Calculated properties

We ran DFT (r2SCAN) on fergusonite LuNbO4 (C2/c) (+0.8% uniaxial strain along [100]) and found that its volume is 12 Å³ per atom. We ran SevenNet-l3i5 (machine-learned potential) on In$_{4}$BPSb$_{4}$ (#160) and found that its volume is 32 Å³ per atom. When K2Ca2BiAs (P4mm) is calculated with SevenNet-0 (machine-learned potential), the volume is 37 Å³ per atom. We ran DFT (r2SCAN) on IrWO$_{5}$ (#107) and found that its volume is 18 Å³ per atom. When NaLaLi$_{2}$Cl$_{6}$ (#146) is calculated with DFT (PBEsol), the volume is 23 Å³ per atom. When BaB2ZrS3O3 (P1) is calculated with r2SCAN+rVV10, the volume is 18 Å³ per atom. When RbAg$_{3}$Mg$_{4}$Sb$_{4}$ (#107) is calculated with PET-OMAD-S (machine-learned potential), the volume is 30 Å³ per atom. When CaMgPd$_{2}$Si$_{2}$ (#164) is calculated with DFT (r2SCAN), the volume is 18 Å³ per atom.